DFT results

formula	symmetry	case	method	remark	surface energy [J/m²]
TlTaTi2	Cmcm	(130) slab	r2SCAN	-	1.8
CsSbS2	P21/c	(102) slab	r2SCAN	-	0.2
CuPtPd2	Cmmm	(021) slab	r2SCAN	-	1.6
Cu2MgSiSe4	Pmn21	(010) surface	r2SCAN	-	0.2
RuK2O4	Pnma	(100) slab	r2SCAN	perhaps lowered by a distortion	0.3
antiperovskite InY3C	-	(110) slab	r2SCAN+rVV10	-	1.6
TlHf3	I4/mmm	(001) slab	r2SCAN	-	1.7
AgSbTe2	R-3m	(01-15) surface	r2SCAN+rVV10	perhaps lowered by a distortion	0.4